With DFT-r2SCAN, we obtain for GaCu7 [#225] a volume per atom of 11.8 Å^3/atom.

Calculations on Tl3BSe2S [P21/m] with r2SCAN+rVV10 with the gap of HSE06, with independent particles yield a maximum principal index of refraction at λ = 1550 nm of 3.15.

With TASK, we obtain for WTi3N6 [#36] a calculated direct–fundamental bandgap difference (TASK) of 0.28 eV.

Calculations on MoLiS2 [#2] with DFT-r2SCAN yield a ρ of 4.50 g cm⁻³, a decomposition energy ΔEd (compound minus competing phases) of 12 meV/atom and an atomisation energy per atom of 4.42 eV per atom.

With DFT-r2SCAN, we obtain for a tetragonal Al3Zr(1 1 4) slab a work function Φ of 4.26 eV. Experimentally, Al3Zr (phase not stated) has a work function of 3.31 eV (1400 K, approximate).

Calculations on AlZn3Nb2 [#166] with DFT-r2SCAN yield a shear modulus of elasticity of 108 GPa and a Young's modulus of 263 GPa.

With DFT-r2SCAN, we obtain for a Ca8N5(0 0 1) slab [#12] a γ_surf of 0.67 J/m^2.

With DD-r2SCANH with spin-orbit coupling, we obtain for ordered Ga0.5Al0.5Sb [#160] a calculated band-gap energy of 0.78 eV.

Calculations on CuCl2O6 [#4] with r2SCAN+U yield a volume per atom of 13.9 Å^3/atom.

Calculations on Zn2BaO3 [#36] with r2SCANh, of the electrons alone, at long wavelengths yield a refractive index anisotropy (Δn) of 0.030 and an index of refraction of 1.937.

With DFT-r2SCAN, we obtain for SrRuO4 [I41/a] a formation energy from the elements of -1.81 eV per atom.

With r2SCAN+rVV10, we obtain for Sc5P3 [#193] a shear modulus of elasticity of 75 GPa and a Young's modulus of 182 GPa.

With DFT-HSE06, we obtain for GaBiTe [#62] a calculated band-gap energy of 1.03 eV.

Calculations on BiIn8As7 [#216] with DFT-r2SCAN yield a magnetic moment per atom of 0.00 μB per atom.

Calculations on Co2Ge [#62] with r2SCAN+DMFT at 600 K with a fixed double counting yield a DMFT luminous transmittance of a 10 nm thick metallic film of 30 %, a PM-phase bandgap Eg in the DMFT calculation of optical spectra of 0.0 eV, a DMFT optical conductivity integrated up to 0.5 eV, normalized to the band-structure value of 93 %, a DMFT-calculated linear absorption coefficient for 5000 nm light of 24.7 per μm, a reflectivity at 5000 nm (DMFT) of 82 % and a DMFT solar absorptance of a flat surface of 43.6 %. As measured, Co2Ge (hexagonal, P63/mmc) has a band gap of 0 eV (metallic, no gap).

Calculations on TmB2C2 [#127] with DFT-r2SCAN yield a ρ of 7.27 g cm⁻³, a decomposition energy ΔEd (compound minus competing phases) of -10 meV/atom and a DOS at the Fermi level of 0.16 per eV per atom.